Task: estimate the r2SCAN+rVV10 result for the etch step *ReF3 + *F → ReF4(g) (the Re is an adatom, and takes F from the terrace) on Re(0001) with 1.0 F per nm² on its terrace (1.05 nm² cell).
Answer: Re-F distance at the transition state (a bond that the reaction forms) 2.26 Å, Re-F distance at the transition state (a bond that the reaction breaks, shortest of 3) 3.02 Å, Re-F distance at the transition state (a bond that the reaction breaks, longest of 3) 5.22 Å and lower bound on the transition state's imaginary frequency 80 cm-1